Crystal  Space group  Case  Method  Shortest F–In bond length, q = +2 [Å]  off-center distance of the F dopant, charge state +2 [Å]  Shortest F–In bond length, q = 0 [Å]  off-center distance of the F dopant, charge state 0 [Å]
cubic indium monophosphide  F-43m, no. 216  F substituting for P (FP)  HSE06 hybrid DFT  2.27  0.63  2.23  1.08